P$_{4}$SO$_{7}$ (P-1) by r²SCAN+D3(BJ) → conduction-band effective mass 1.45 m_e
GeC (P6$_{3}$/mmc), -1.2% uniaxial strain along [0001] by r²SCAN+rVV10 → lattice parameter a 3.215 Å, ρ 4.411 g/cm³, mean nearest-neighbour distance 1.856 Å, shortest bond length from C to its first coordination sphere 1.856 Å, maximum distance from C to its first-shell neighbors 1.856 Å, mean ε$_{trans}$ 0.002 %
Pd$_{5}$Co$_{2}$SiGe$_{3}$ (P3m1) by MACE-MPA-0 (machine-learned potential) → formation enthalpy -0.3 eV atom⁻¹
Mg$_{3}$SiO (Pm-3m) by vdW-DF-C09 → formation enthalpy -1.1 eV atom⁻¹
Li2AlGaSSe3 (P1) by HSE06 hybrid DFT → formation enthalpy -1.2 eV atom⁻¹
Hf$_{3}$N$_{2}$ (R-3c) by r2SCAN meta-GGA (remark: doubtful) → formation enthalpy -1.6 eV atom⁻¹
LuAlTa$_{2}$O$_{8}$ (P2) by MACE-MPA-0 (machine-learned potential) → V/N 12 Å³ per atom
ZrSn2S4Se2 (C2/m), -1.5% biaxial strain in the (001) plane by HLE17 → calculated minimum direct energy gap 0.891 eV